Relaxed structures from a DFT study of Mg on Si's site at the 90° Shockley partial in Si (Fd-3m)

They can include metastable forms and reference structures, such as a clean host or a free molecule. Learned potentials proposed many of the starting structures, and made any amorphous part.

The defect in the dipole's cell (MgSi575, net moment 2 μB), relaxed in r2SCAN with forces of up to 0.11 eV/Å left:
576
Lattice="18.8433 -18.9121 -0.0004 21.0148 18.9121 -0.0003 0 0 15.3992" pbc="T T T"
Si 23.083 -12.989 0.045
Si 18.672 -12.198 0.043
Si 25.256 -12.157 0.035
Si 11.932 -9.846 0.036
Si 18.64 -9.839 -0.002
Si 14.17 -9.045 0.002
Si 30.72 5.798 0.047
Si 28.51 9.856 0.027
Si 15.169 12.172 0.035
Si 21.006 -16.149 0.109
Si 16.554 -15.343 0.099
Si 16.456 -12.984 0.053
Si 7.472 -6.656 0.06
Si 9.702 -5.787 0.052
Si 9.695 -3.371 0.071
Si 31.776 -2.884 0.128
Si 5.064 -2.748 0.118
Si 35.356 2.766 0.113
Si 8.646 2.896 0.128
Si 30.729 3.383 0.067
Si 4.339 3.571 0.104
Si 32.95 6.668 0.054
Si 21.754 12.201 0.071
Si 17.344 13.006 0.05
Si 23.965 12.997 0.062
Si 17.241 15.36 0.107
Si 23.867 15.358 0.105
Si 19.413 16.182 0.11
Si 37.939 -0.377 0.202
Si 2.479 0.405 0.204
Si 4.736 -0.391 0.269
Si 35.683 0.412 0.267
Si 31.334 -0.606 0.534
Si 9.088 0.618 0.535
Si 29.063 -0.618 1.42
Si 11.358 0.626 1.42
Si 15.743 -0.399 1.683
Si 22.417 -0.388 1.743
Si 18.006 0.388 1.742
Si 24.68 0.4 1.682
Si 26.371 -5.925 1.837
Si 26.434 -3.587 1.796
Si 13.147 -3.474 1.822
Si 19.901 -3.541 1.82
Si 28.648 -2.899 1.78
Si 15.448 -2.744 1.813
Si 22.138 -2.736 1.808
Si 18.285 2.735 1.803
Si 24.977 2.744 1.808
Si 11.774 2.908 1.778
Si 20.522 3.54 1.811
Si 27.276 3.481 1.818
Si 13.989 3.592 1.794
Si 14.052 5.931 1.833
Si 20.638 5.895 1.844
Si 22.891 6.64 1.814
Si 22.955 8.955 1.801
Si 15.296 -9.835 1.931
Si 21.948 -9.843 1.916
Si 28.521 -9.798 1.86
Si 17.527 -9.052 1.917
Si 24.144 -9.037 1.903
Si 30.739 -6.786 1.855
Si 17.56 -6.69 1.873
Si 24.166 -6.693 1.86
Si 13.084 -5.854 1.88
Si 19.793 -5.9 1.862
Si 27.341 5.861 1.873
Si 16.259 6.701 1.853
Si 9.688 6.799 1.855
Si 16.25 9.047 1.881
Si 11.904 9.81 1.859
Si 25.132 9.829 1.913
Si 18.443 9.863 1.881
Si 17.693 -16.136 2.033
Si 19.891 -15.345 2.025
Si 13.091 -13.011 1.985
Si 19.786 -12.99 1.974
Si 15.318 -12.205 1.971
Si 21.984 -12.196 1.964
Si 10.815 -9.023 1.962
Si 10.825 -6.619 1.964
Si 32.917 -5.978 1.966
Si 6.304 -5.893 1.991
Si 32.858 -3.646 2.04
Si 6.242 -3.516 2.028
Si 34.986 -2.753 2.041
Si 8.463 -2.651 2.032
Si 31.959 2.662 2.03
Si 5.438 2.773 2.039
Si 34.179 3.529 2.024
Si 7.568 3.663 2.04
Si 7.509 5.993 1.966
Si 29.597 6.63 1.959
Si 29.612 9.035 1.961
Si 18.446 12.219 1.972
Si 25.088 12.206 1.983
Si 20.643 13.025 1.999
Si 20.524 15.379 2.022
Si 22.73 16.153 2.039
Si 1.408 -0.397 2.123
Si 39.014 0.416 2.122
Si 34.619 -0.406 2.216
Si 5.806 0.428 2.214
Si 8.084 -0.312 2.395
Si 32.338 0.325 2.393
Si 12.368 -0.311 3.414
Si 28.05 0.314 3.414
Si 25.757 -0.4 3.582
Si 14.66 0.393 3.583
Si 29.652 -3.746 3.731
Si 16.552 -3.539 3.745
Si 23.204 -3.53 3.736
Si 18.814 -2.751 3.74
Si 12.021 -2.65 3.739
Si 25.427 -2.742 3.712
Si 19.084 -0.401 3.675
Si 21.34 0.408 3.674
Si 14.984 2.732 3.711
Si 28.4 2.656 3.736
Si 21.611 2.759 3.736
Si 17.204 3.51 3.732
Si 23.874 3.545 3.74
Si 10.774 3.757 3.73
Si 18.639 -9.839 3.847
Si 25.226 -9.824 3.833
Si 20.854 -9.047 3.835
Si 27.423 -9.049 3.786
Si 14.198 -6.665 3.809
Si 20.886 -6.689 3.792
Si 27.426 -6.729 3.766
Si 29.645 -6.051 3.769
Si 16.453 -5.901 3.793
Si 23.1 -5.887 3.78
Si 17.301 5.858 3.772
Si 23.976 5.908 3.773
Si 10.782 6.062 3.768
Si 19.517 6.649 3.777
Si 13.003 6.74 3.764
Si 26.228 6.674 3.803
Si 19.341 8.964 3.815
Si 13.004 9.061 3.786
Si 26.253 9.054 3.844
Si 15.203 9.84 3.83
Mg 21.774 9.852 3.848
Si 16.554 -15.343 3.949
Si 16.456 -12.984 3.902
Si 23.083 -12.99 3.895
Si 18.671 -12.199 3.892
Si 25.256 -12.157 3.884
Si 11.932 -9.845 3.885
Si 14.17 -9.045 3.852
Si 7.47 -6.656 3.908
Si 9.701 -5.788 3.901
Si 9.692 -3.373 3.921
Si 30.729 3.383 3.918
Si 30.719 5.799 3.897
Si 32.949 6.669 3.904
Si 28.492 9.857 3.885
Si 15.169 12.174 3.886
Si 17.341 13.011 3.899
Si 23.967 13.027 3.914
Si 21.005 -16.147 3.958
Si 31.777 -2.884 3.978
Si 5.08 -2.727 3.967
Si 35.357 2.765 3.963
Si 8.647 2.898 3.978
Si 4.34 3.57 3.955
Si 21.727 12.38 3.966
Si 17.241 15.364 3.958
Si 23.888 15.381 3.957
Si 19.418 16.174 3.966
Si 4.743 -0.378 4.119
Si 37.94 -0.382 4.055
Si 2.48 0.408 4.053
Si 35.684 0.41 4.117
Si 31.335 -0.606 4.384
Si 9.089 0.619 4.384
Si 29.064 -0.618 5.269
Si 11.36 0.627 5.27
Si 15.744 -0.398 5.534
Si 24.68 0.401 5.53
Si 26.434 -3.588 5.645
Si 28.648 -2.9 5.63
Si 22.417 -0.387 5.592
Si 18.007 0.392 5.594
Si 11.775 2.909 5.63
Si 13.991 3.595 5.645
Si 28.521 -9.798 5.708
Si 30.739 -6.786 5.705
Si 17.56 -6.69 5.723
Si 24.166 -6.693 5.709
Si 13.084 -5.853 5.729
Si 19.793 -5.9 5.712
Si 26.372 -5.926 5.686
Si 13.148 -3.473 5.672
Si 19.901 -3.541 5.669
Si 15.449 -2.742 5.664
Si 22.138 -2.736 5.657
Si 18.285 2.741 5.655
Si 24.977 2.746 5.658
Si 20.523 3.549 5.665
Si 27.277 3.482 5.669
Si 14.056 5.934 5.685
Si 20.628 5.911 5.709
Si 27.341 5.863 5.724
Si 16.265 6.704 5.705
Si 22.869 6.686 5.711
Si 9.688 6.798 5.704
Si 11.905 9.81 5.708
Si 13.091 -13.011 5.835
Si 19.786 -12.99 5.823
Si 15.319 -12.205 5.821
Si 21.984 -12.196 5.813
Si 15.296 -9.835 5.781
Si 21.948 -9.842 5.765
Si 17.527 -9.052 5.767
Si 10.816 -9.022 5.811
Si 24.144 -9.037 5.752
Si 10.826 -6.618 5.813
Si 32.917 -5.978 5.817
Si 6.319 -5.882 5.841
Si 7.509 5.993 5.815
Si 29.598 6.631 5.811
Si 29.613 9.036 5.811
Si 16.266 9.051 5.761
Si 18.466 9.869 5.779
Si 25.179 9.857 5.801
Si 18.445 12.228 5.817
Si 25.105 12.232 5.828
Si 17.693 -16.136 5.883
Si 19.891 -15.345 5.875
Si 32.858 -3.646 5.891
Si 6.247 -3.508 5.879
Si 34.986 -2.751 5.893
Si 8.467 -2.646 5.885
Si 31.959 2.662 5.879
Si 5.438 2.774 5.892
Si 34.179 3.531 5.873
Si 7.568 3.662 5.891
Si 20.622 13.087 5.87
Si 20.514 15.422 5.916
Si 22.732 16.163 5.888
Si 1.41 -0.39 5.974
Si 39.012 0.417 5.976
Si 23.017 9.011 5.962
Si 34.619 -0.404 6.067
Si 5.807 0.429 6.07
Si 8.086 -0.308 6.246
Si 32.339 0.325 6.243
Si 12.374 -0.304 7.265
Si 28.051 0.314 7.264
Si 25.757 -0.398 7.431
Si 14.669 0.405 7.434
Si 19.084 -0.402 7.525
Si 21.34 0.406 7.524
Si 27.424 -9.051 7.635
Si 20.885 -6.689 7.641
Si 27.427 -6.732 7.615
Si 29.645 -6.052 7.618
Si 16.453 -5.901 7.643
Si 23.1 -5.886 7.629
Si 29.652 -3.747 7.58
Si 16.552 -3.539 7.595
Si 23.204 -3.53 7.585
Si 18.814 -2.752 7.59
Si 25.427 -2.742 7.561
Si 12.026 -2.645 7.59
Si 14.998 2.748 7.562
Si 28.401 2.656 7.585
Si 21.61 2.757 7.587
Si 17.22 3.538 7.584
Si 23.875 3.534 7.593
Si 10.773 3.757 7.581
Si 17.324 5.895 7.628
Si 23.977 5.898 7.64
Si 10.78 6.061 7.617
Si 12.999 6.739 7.615
Si 19.538 6.7 7.638
Si 12.993 9.059 7.638
Si 23.083 -12.989 7.745
Si 18.672 -12.198 7.742
Si 25.257 -12.158 7.734
Si 11.932 -9.845 7.736
Si 18.64 -9.839 7.696
Si 25.226 -9.824 7.682
Si 14.171 -9.045 7.701
Si 20.854 -9.047 7.684
Si 14.198 -6.665 7.658
Si 30.72 5.799 7.747
Si 26.229 6.68 7.652
Si 19.573 9.057 7.685
Si 26.293 9.063 7.722
Si 15.186 9.84 7.691
Si 21.783 9.87 7.735
Si 28.523 9.863 7.748
Si 15.167 12.174 7.738
Si 17.34 13.009 7.749
Si 21.006 -16.146 7.809
Si 16.554 -15.343 7.8
Si 16.456 -12.984 7.752
Si 7.479 -6.65 7.76
Si 9.708 -5.783 7.752
Si 9.698 -3.368 7.772
Si 31.777 -2.885 7.828
Si 5.068 -2.743 7.818
Si 35.355 2.77 7.813
Si 8.646 2.898 7.829
Si 30.73 3.383 7.768
Si 4.339 3.572 7.806
Si 32.95 6.669 7.754
Si 21.751 12.235 7.759
Si 23.971 13.006 7.762
Si 17.24 15.364 7.81
Si 23.869 15.368 7.805
Si 19.404 16.205 7.837
Si 37.934 -0.362 7.916
Si 2.48 0.41 7.905
Si 4.738 -0.388 7.968
Si 35.678 0.417 7.97
Si 31.335 -0.606 8.233
Si 9.09 0.62 8.236
Si 29.065 -0.62 9.118
Si 11.36 0.628 9.12
Si 15.745 -0.396 9.383
Si 22.417 -0.388 9.442
Si 18.008 0.394 9.444
Si 24.681 0.398 9.38
Si 26.372 -5.928 9.534
Si 26.435 -3.592 9.492
Si 13.15 -3.472 9.523
Si 19.902 -3.541 9.519
Si 28.647 -2.901 9.479
Si 15.45 -2.741 9.514
Si 22.138 -2.737 9.506
Si 18.287 2.744 9.505
Si 24.979 2.743 9.513
Si 11.776 2.909 9.479
Si 20.523 3.549 9.516
Si 27.278 3.482 9.518
Si 13.991 3.595 9.495
Si 14.054 5.934 9.535
Si 15.298 -9.834 9.63
Si 21.947 -9.842 9.614
Si 28.517 -9.799 9.559
Si 17.529 -9.052 9.616
Si 24.143 -9.037 9.601
Si 30.738 -6.787 9.556
Si 17.56 -6.69 9.573
Si 24.165 -6.694 9.558
Si 13.087 -5.852 9.58
Si 19.793 -5.9 9.561
Si 20.631 5.909 9.558
Si 27.341 5.864 9.575
Si 16.259 6.704 9.557
Si 22.863 6.704 9.561
Si 9.686 6.797 9.555
Si 16.28 9.049 9.602
Si 22.9 9.07 9.641
Si 11.899 9.809 9.562
Si 18.477 9.858 9.613
Si 25.134 9.853 9.633
Si 17.695 -16.13 9.736
Si 19.893 -15.342 9.726
Si 13.093 -13.011 9.685
Si 19.787 -12.988 9.674
Si 15.319 -12.204 9.671
Si 21.985 -12.195 9.663
Si 10.826 -9.021 9.667
Si 10.83 -6.617 9.665
Si 32.916 -5.978 9.669
Si 6.32 -5.883 9.691
Si 32.855 -3.647 9.742
Si 6.245 -3.511 9.729
Si 34.983 -2.754 9.744
Si 8.466 -2.647 9.734
Si 31.961 2.661 9.729
Si 5.437 2.77 9.741
Si 34.18 3.531 9.725
Si 7.566 3.661 9.741
Si 7.507 5.992 9.665
Si 29.6 6.632 9.661
Si 29.627 9.036 9.671
Si 18.442 12.214 9.667
Si 25.107 12.225 9.679
Si 20.639 13.014 9.692
Si 20.529 15.371 9.736
Si 22.729 16.159 9.738
Si 1.407 -0.393 9.823
Si 39.016 0.425 9.83
Si 34.617 -0.406 9.918
Si 5.804 0.424 9.917
Si 8.085 -0.309 10.095
Si 32.337 0.324 10.094
Si 12.374 -0.305 11.115
Si 28.052 0.312 11.111
Si 25.761 -0.41 11.275
Si 14.668 0.405 11.283
Si 29.649 -3.747 11.431
Si 16.553 -3.538 11.445
Si 23.204 -3.532 11.434
Si 18.815 -2.751 11.44
Si 25.428 -2.749 11.407
Si 12.025 -2.646 11.439
Si 19.084 -0.4 11.374
Si 21.34 0.406 11.373
Si 14.998 2.748 11.411
Si 28.404 2.654 11.434
Si 21.611 2.757 11.436
Si 17.22 3.539 11.434
Si 23.873 3.544 11.438
Si 10.773 3.757 11.43
Si 18.64 -9.839 11.547
Si 25.223 -9.824 11.532
Si 20.854 -9.047 11.535
Si 27.418 -9.05 11.485
Si 14.2 -6.664 11.509
Si 20.885 -6.69 11.491
Si 27.425 -6.73 11.466
Si 29.644 -6.051 11.469
Si 16.454 -5.9 11.493
Si 23.1 -5.888 11.478
Si 17.325 5.896 11.476
Si 23.971 5.909 11.482
Si 10.779 6.062 11.467
Si 12.998 6.739 11.464
Si 19.539 6.7 11.487
Si 26.226 6.678 11.503
Si 13.001 9.06 11.485
Si 19.571 9.059 11.532
Si 15.197 9.837 11.531
Si 16.456 -12.982 11.603
Si 23.083 -12.99 11.595
Si 18.672 -12.198 11.593
Si 25.256 -12.158 11.584
Si 11.942 -9.845 11.587
Si 14.177 -9.045 11.552
Si 7.476 -6.653 11.61
Si 9.706 -5.785 11.602
Si 9.695 -3.369 11.622
Si 30.732 3.382 11.616
Si 30.723 5.797 11.596
Si 32.952 6.669 11.604
Si 26.258 9.06 11.555
Si 21.784 9.855 11.553
Si 28.498 9.86 11.587
Si 15.171 12.171 11.587
Si 21.752 12.216 11.611
Si 17.344 13.005 11.6
Si 23.968 13.001 11.611
Si 21.006 -16.148 11.659
Si 16.554 -15.34 11.651
Si 31.774 -2.884 11.678
Si 5.065 -2.747 11.667
Si 35.359 2.763 11.663
Si 8.646 2.897 11.678
Si 4.339 3.57 11.655
Si 17.241 15.359 11.658
Si 23.868 15.362 11.655
Si 19.418 16.167 11.67
Si 4.736 -0.391 11.818
Si 37.943 -0.387 11.757
Si 2.479 0.406 11.754
Si 35.685 0.408 11.818
Si 31.333 -0.605 12.084
Si 9.088 0.619 12.085
Si 29.063 -0.618 12.97
Si 11.359 0.627 12.97
Si 15.744 -0.397 13.233
Si 24.685 0.386 13.22
Si 26.433 -3.588 13.345
Si 28.647 -2.9 13.329
Si 22.418 -0.392 13.29
Si 18.007 0.393 13.293
Si 24.985 2.724 13.343
Si 11.775 2.908 13.329
Si 13.99 3.594 13.344
Si 28.514 -9.799 13.406
Si 30.738 -6.786 13.405
Si 17.561 -6.69 13.423
Si 24.165 -6.693 13.409
Si 13.085 -5.852 13.429
Si 19.793 -5.901 13.411
Si 26.371 -5.926 13.386
Si 13.149 -3.473 13.372
Si 19.902 -3.543 13.368
Si 15.45 -2.742 13.363
Si 22.138 -2.739 13.356
Si 18.286 2.742 13.355
Si 20.523 3.546 13.365
Si 27.279 3.479 13.364
Si 14.052 5.933 13.384
Si 20.632 5.905 13.405
Si 27.344 5.861 13.422
Si 16.257 6.703 13.405
Si 22.866 6.695 13.414
Si 9.685 6.797 13.404
Si 16.279 9.047 13.449
Si 11.895 9.81 13.403
Si 13.092 -13.012 13.535
Si 19.787 -12.99 13.524
Si 15.319 -12.204 13.522
Si 21.985 -12.196 13.513
Si 15.298 -9.834 13.483
Si 21.947 -9.842 13.465
Si 17.529 -9.052 13.468
Si 10.823 -9.022 13.508
Si 24.143 -9.037 13.453
Si 10.827 -6.618 13.514
Si 32.917 -5.978 13.515
Si 6.316 -5.886 13.54
Si 7.507 5.992 13.515
Si 29.601 6.63 13.507
Si 29.623 9.035 13.505
Si 22.896 9.061 13.455
Si 25.129 9.847 13.485
Si 18.476 9.854 13.463
Si 18.443 12.209 13.519
Si 25.104 12.218 13.529
Si 20.641 13.002 13.549
Si 17.694 -16.134 13.582
Si 19.892 -15.345 13.575
Si 32.856 -3.646 13.589
Si 6.243 -3.513 13.579
Si 34.985 -2.755 13.591
Si 8.464 -2.649 13.583
Si 31.96 2.661 13.579
Si 5.437 2.769 13.59
Si 34.18 3.529 13.573
Si 7.566 3.66 13.59
Si 20.531 15.361 13.586
Si 22.729 16.154 13.588
Si 1.407 -0.397 13.673
Si 39.015 0.419 13.672
Si 34.619 -0.407 13.766
Si 5.803 0.422 13.767
Si 8.083 -0.311 13.944
Si 32.338 0.324 13.943
Si 12.373 -0.306 14.964
Si 28.05 0.314 14.963
Si 25.756 -0.399 15.13
Si 14.667 0.403 15.133
Si 19.083 -0.405 15.223
Si 21.34 0.4 15.221
Si 27.423 -9.049 15.336
Si 20.886 -6.689 15.341
Si 27.426 -6.73 15.316
Si 29.645 -6.051 15.318
Si 16.453 -5.902 15.342
Si 23.1 -5.886 15.329
Si 29.651 -3.746 15.28
Si 16.552 -3.54 15.294
Si 23.204 -3.53 15.286
Si 18.814 -2.754 15.289
Si 25.426 -2.742 15.262
Si 12.024 -2.647 15.289
Si 14.997 2.746 15.26
Si 21.612 2.748 15.282
Si 28.401 2.655 15.285
Si 17.219 3.535 15.283
Si 23.884 3.507 15.267
Si 10.771 3.756 15.279
Si 17.323 5.891 15.323
Si 23.989 5.853 15.304
Si 10.778 6.06 15.317
Si 12.997 6.738 15.313
Si 19.537 6.694 15.334
Si 26.228 6.67 15.349
Si 12.986 9.058 15.329
Si 25.226 -9.824 15.382
Si 20.855 -9.047 15.385
Si 14.198 -6.665 15.359
Si 19.577 9.052 15.376
Si 26.277 9.055 15.394
Si 15.177 9.838 15.365
Si 21.798 9.836 15.383
